DFT results

When the InGa2P2Sb(100) surface [No. 44] (8.1 Å thick layer) is calculated with r²SCAN, the specific surface energy is 0.56 J m-2.

When the (101) surface of Ta3IrRh2 [P4/mmm] (5.5 Å film) is calculated with PET-MAD-S 1.6 (machine-learned potential), the specific surface energy is 2.87 J m-2.

We ran BEEF-vdW on the TlAsSe3(100) surface [No. 4] (19.1 Å thick layer) (remark: doubtful: it includes the strain energy of another functional's geometry) and found that its specific surface energy is 0.27 J m-2.

When the (11-20) surface of La2Pt3NiIn2 [P3m1] (4.6 Å film) is calculated with PBEsol, the specific surface energy is 1.07 J m-2.

When the (110) surface of La4SbSe2S [Imma] (15.2 Å film) is calculated with HISS (remark: doubtful: it includes the strain energy of another functional's geometry), the specific surface energy is 0.51 J m-2.

We ran r²SCAN on the intermetallic NiCu3(001) surface [No. 59] (17.2 Å thick layer) and found that its specific surface energy is 1.73 J m-2.

When the Mg2BN2Br(001) surface [No. 15] (12.2 Å thick layer) is calculated with HSE06, the specific surface energy is 0.51 J m-2.

We ran PBEsol on the intermetallic V2Ru(001) surface [No. 63] (10.5 Å thick layer) and found that its specific surface energy is 3.03 J m-2.

When the (100) surface of TlSe-type InGaSe2 [I4/mcm] (4.0 Å film) is calculated with PET-OMAD-S (machine-learned potential), the specific surface energy is 0.32 J m-2.

We ran HSE06 on the (110) surface of InGa2Sb3 [Cmc21] (13.0 Å film) and found that its specific surface energy is 0.41 J m-2.

When the intermetallic BaCa6(10-10) surface [No. 148] (9.5 Å thick layer) is calculated with MACE-MPA-0 (machine-learned potential), the specific surface energy is 0.37 J m-2.

When the (11-20) face of CaIn2Ge2 (calcium indium germanide) [No. 164] (4.4 Å thick layer) is calculated with optB88-vdW (remark: doubtful: it includes the strain energy of another functional's geometry), the specific surface energy is 0.70 J m-2.

When the intermetallic Mg3LaY2Ir3(010) surface [No. 38] (6.3 Å thick layer) is calculated with r²SCAN+SOC (remark: doubtful: it includes the strain energy of another functional's geometry), the specific surface energy is 1.37 J m-2.

We ran PET-OMat-S (machine-learned potential) on the (101) surface of Mn2AgAl3 [P4/mmm] (10.7 Å film) and found that its specific surface energy is 1.54 J m-2.

We ran HSE06 on the (110) surface of Bi3Te2Se2 [C2/m] (8.3 Å film) (remark: doubtful: it includes the strain energy of another functional's geometry) and found that its specific surface energy is 0.21 J m-2.

We ran HISS on the σ-Ni2P2O7(010) surface (4.9 Å thick layer) (remark: not the ground state; doubtful: it includes the strain energy of another functional's geometry) and found that its specific surface energy is 0.68 J m-2.